Computed values

SiI2N(CH3)2 adsorbed on the Si-terminated (10-11) surface of hexagonal MoSi2 / RPBE//rev-vdW-DF2 (remark: the same calculation in rev-vdW-DF2 missed its lab check) / formation energy against CH4(g), NH3(g), SiH4(g), HI(g) and H2(g): 0.77 eV
interstitial O in amorphous InGaZnO4 (cooled at 270 K/ps), mean over sites, Fermi level at the conduction band minimum, against ½O2 / r2SCAN meta-GGA (remark: a learned potential made the glass; not checked against measurements, and a related check on crystals missed) / charged-state formation energy (q = 0): 0.73 eV / charged-state formation energy (q = -2): -1.05 eV